DFT results

- Al4ScY3 (space group P4/mmm), tin incorporated on the aluminum sublattice (8-fold site), site fraction 1/16: OFR2 (remark: doubtful: it includes the strain energy of another functional's geometry) ΔE_sub -0.22 eV